| Formula | Case | Functional | Remark | Transition-state energy relative to the separately adsorbed reactants [eV] |
|---|---|---|---|---|
| Langmuir–Hinshelwood step cyclo[CCH2CH(O)CHCHCH](a) + O(a) → cyclo[CCHCH(O)CHCHCH](a) + OH(a) over Mo(110) | - | optB88-vdW//rev-vdW-DF2 | the same calculation in rev-vdW-DF2 missed its lab check | 1.55 |
| reaction Ru(EtCp)(dmpd)* + H* → Ru(EtCp)* + Hdmpd* on Ru(10-11) | Hdmpd: 2,4-dimethyl-1,3-pentadiene, dmpd: 2,4-dimethylpentadienyl | r2SCAN+rVV10//rev-vdW-DF2 | the same calculation in rev-vdW-DF2 missed its lab check; the path may rise further; only an estimate, as no saddle converged | 0.85 |
| reaction MoO2Cl2* + SiCl3* → MoO2Cl* + SiCl4* on Mo/Si-terminated tetragonal MoSi2(110) | - | rev-vdW-DF2 | this method missed its lab check | 0.78 |
| conversion of adsorbed CCHCHCHCCHCH2CO and adsorbed oxygen into adsorbed CCHCHCHCCCH2CO and adsorbed OH on Rh(211) | - | rev-vdW-DF2 | this method missed its lab check | 1.53 |
| the reaction Al(CH3CH(CH2)CH3)3Cl* + Ti(N(CH3)2)2Cl* → Ti(CH3CH(CH2)CH3)(N(CH3)2)2Cl* + Al(CH3CH(CH2)CH3)2Cl* on Al-terminated γ-TiAl(110) | - | RPBE//rev-vdW-DF2 | may include the slab's own magnetism; a lower minimum lies just before the saddle | 2.00 |
| elementary step *ZnF + *H → *Zn + *HF over Ir(111) | - | rev-vdW-DF2 | this method missed its lab check; the saddle is only one stage's, and another may be higher; DFT didn't follow the whole path; the top lies below the separated reactants or products | 0.76 |
| *Al(CH3)2ClF + *RuF4 → *Ru(CH3)F4 + *Al(CH3)ClF on Al-terminated RuAl(100) | - | rev-vdW-DF2 | this method missed its lab check; the barrier may be too low, as DFT didn't follow the whole path | 0.94 |
| step in which adsorbed Al(CH3)2 and adsorbed CuCl react to give adsorbed Al(CH3)2Cl and adsorbed Cu on Al-terminated θ-CuAl2(001) | - | optB88-vdW//rev-vdW-DF2 | the same calculation in rev-vdW-DF2 missed its lab check; the saddle is only one stage's, and another may be higher; a lower minimum lies just before the saddle; DFT didn't follow the whole path; the top lies below the separated reactants or products | -0.05 |